We ran PET-OMat-S (machine-learned potential) on platinum-site palladium in BaPt₂ [#227] (1 in 16) and found that its substitutional energy is 0.2 eV.

When ScZnSn(001) surface [#62] (12.3 Å film) is calculated with r²SCAN+D3(BJ)-ATM, the DOS near EF (about ±0.2 eV) is 0.497 states/eV per atom.

When ZnSnWO₆ [#163] is calculated with mTASK, the conduction-band effective mass is 1.22 m0.

We ran HSE06 on IrF₃(112̄0) surface [#167] (4.9 Å film) and found that its theoretical energy gap is 2.3 eV.

We ran HSEsol on a sheet of MnSn2O2Cl2 [C2/m] (2 layers) (remark: not the ground state) and found that its max. atomic spin moment ms is 4.335 Bohr magnetons.

When Mg substituting for Ni in rhombohedral La2MnNiO6 [R-3] (1 in 4) is calculated with r2SCAN, the net magnetic moment of the simulation cell (spin only) is 18 Bohr magnetons and the max. atomic spin moment ms is 2.770 Bohr magnetons.

We ran SevenNet-l3i5+D3(BJ) (machine-learned potential) on Li4Ge2S5O [Cm] (remark: doubtful: it includes the strain energy of another functional's geometry) and found that its mixing enthalpy with respect to Imm2 Li₂GeO₃ and Imm2 Li₂GeS₃ is 68.23 meV/atom.

When BaMgAl₂Si(100) surface [#44] (9.0 Å film) is calculated with HSE06, the theoretical energy gap is 0.0 eV.